DFT results

Crystal  Symmetry  System  Theory  Remark  Result
intermetallic Pt3Au2  No. 164  neutral Va_Au, 35-atom host supercell  r2SCAN  -  average outward displacement of the defect's nearest neighbors -0.053 angstrom; maximum change in position of a host atom 0.064 angstrom
NiTl2PbO6  C2  neutral O vacancy (site 2 of 3), 30-atom cell, from the pure elements  PBEsol  doubtful: the cell isn't fully relaxed  formation energy E_f 1.82 eV
As1 B3 In3 P5  No. 156  Cd_In (site 2 of 3), 1 out of 9  TM  doubtful: it includes the strain energy of another functional's geometry  substitution energy 0.03 eV
Na2Ti3O7-type Li2Ti3O7  -  Ta_Ti (site 3 of 3), 1 out of 12  r2SCAN  -  substitution energy 1.49 eV
Pd3 Se2 Te2  No. 8  -  SevenNet-0 (machine-learned potential)  -  atomic volume 21.8 Å³ per atom
magnesium aluminum boride (MgAl2B6)  -  (10-10) slab, film thickness ca. 14 Å, Miller–Bravais indices {11-20} in the hexagonal parent, In substitution at the outermost Al positions  PBEsol  -  electronic DOS in a window of about ±0.2 eV centered on the Fermi energy 0.170 states/eV per atom
indium aluminum nitride (InAl7N8)  No. 6  C_N (site 2 of 8), 1 out of 16  SCAN+rVV10  -  total magnetic moment per cell 0.988 Bohr magnetons; largest on-site spin moment 0.317 Bohr magnetons
Cl2 Hf1 Te2  No. 12  -  r2SCAN  doubtful: it includes the strain energy of another functional's geometry  ΔH_f -1.25 eV per atom
(110) intermetallic AuZn2Ga surface  No. 123  9.8 Å thick layer  r2SCAN  -  surface energy σ 0.47 J m⁻²
alpha-cristobalite SiO2  No. 92  Pt_Si, 1 out of 8  rVV10  doubtful: it includes the strain energy of another functional's geometry  substitution energy 9.32 eV
intermetallic MnPd3Ga2  No. 123  neutral Ga_Mn, 24-atom host supercell  r2SCAN  -  electronic DOS in a window of about ±0.4 eV centered on the Fermi energy 0.391 states/eV per atom; DOS spin polarization near E_F -7.36 %; total magnetic moment per cell 13.46 Bohr magnetons; largest on-site spin moment 4.308 Bohr magnetons
intermetallic AgSn2  No. 139  neutral Sn_Ag, 27-atom host supercell  BEEF-vdW  -  electronic DOS in a window of about ±0.4 eV centered on the Fermi energy 0.408 states/eV per atom